Simulation summary

| crystal | system | theory | remark | result |
|---|---|---|---|---|
| gaseous CuO⁻ | singlet, anion of: copper monoxide | ωB97X-D3(BJ) | - | zero point energy (ZPE) 0.045 eV; vibrational wavenumber in the harmonic approximation 732 cm-1 |
| gaseous CuCl(OH2) | name: aquachlorocopper | ωB97X-D3(BJ) | - | distance between Cu and Cl 2.082 Å; distance between Cu and O 1.969 Å; angle subtended at Cu by Cl and O 179 degrees |
| SiHCl₂(ads) → SiHCl(ads) + Cl(ads) on Si-terminated NiSi₂(111) | - | harmonic transition-state theory on r2SCAN+rVV10//rev-vdW-DF2 | the same calculation in rev-vdW-DF2 missed its lab check on barriers | log10(kf/s⁻¹) at 200 °C 3.5; log10(kf/s⁻¹) at 300 °C 5.0; log10(kf/s⁻¹) at 400 °C 6.1; log₁₀(k_−1/s⁻¹), reverse step, per site with θ = 1 for each reacting adsorbate, T = 300 °C 4.8 |
| freestanding (001)-oriented ZrO₂ thin film 6 cation layers thick, cut from the ferroelectric orthorhombic Pca2_1 phase | polar axis along c, 1×2 supercell (53 Å²) with 2 OH⁻ adsorbed on the positive surface and 2 H⁺ on the negative, 1 Ti substituting for Zr in the negative surface's outermost cation layer | r2SCAN+rVV10 | not checked against measurements | dopant formation energy with rutile TiO₂ as source and monoclinic ZrO₂ as sink -0.308 eV per Ti |
| bare Ru(0001) surface | ordered monolayer of the phosphonic acid C8H19O3P (R-PO(OH)2 → RPO3H* + ½ H2, R = octyl) | optB88-vdW on rev-vdW-DF2 geometries | not checked against measurements; a small difference, which magnifies errors | ΔE_rxn per additional molecule for a coverage change from 3.17 to 3.97 nm⁻² (exothermic if negative) -3.3 eV; ΔE_rxn per additional molecule for a coverage change from 3.97 to 4.54 nm⁻² (exothermic if negative) -3.4 eV |
| CH₂CO* fragmentation step giving CH₂* + CO* on an Ni(111) slab | - | RPBE//rev-vdW-DF2 | - | transition-state energy relative to the adsorbed reactant 0.26 eV; saddle-point energy with respect to the gaseous reactant -0.14 eV |
| amorphous InGaZnO4 (cooled at 270 K/ps) | Ga atom (bonded to 4 O; 3.68 Å from the defect) at an O vacancy holding one H (charge +1; as H on metal; the missing O was bonded to 1 Ga and 3 Zn; nearest metals Ga at 1.8 Å, Zn at 2.1 Å, Zn at 2.3 Å, Zn at 2.8 Å and Zn at 2.9 Å) | DFT (r2SCAN) | not checked against measurements; a learned potential made the glass; without the cell's charged background, about 0.2 eV higher per unit of positive charge; with the core hole its sign may differ | Ga 1s BE shift (initial state only) vs. mean Ga BE of the defect-free film -0.07 eV; ΔEB(Ga 1s, initial state) with respect to the same site in the defect-free cell -0.03 eV |
| clean TiN(100) surface | reaction [C4H9S]* + Ru(EtCp)2 → EtCp* + [C4H9S]Ru(EtCp) (Ru(EtCp)2 = bis(ethylcyclopentadienyl)ruthenium) at a full inhibitor layer of butanethiol (bound by BuSH → C4H9S* + ½ H2; 5.6 per nm²), A = 1.78 nm², P = 10 Pa | transition-state theory on rev-vdW-DF2//r2SCAN+rVV10 | not checked against measurements; from a constrained structure, not a true saddle; its electronic state is in doubt; the final products' energy is unknown; the reference layer relaxed to a lower form; with estimated vibrations | log₁₀ of the net reaction rate per surface site (s⁻¹) at 150 °C, side reactions ignored -90.7; log₁₀ of the net reaction rate per surface site (s⁻¹) at 250 °C, side reactions ignored -73.5; log₁₀ of the net reaction rate per surface site (s⁻¹) at 350 °C, side reactions ignored -61.8 |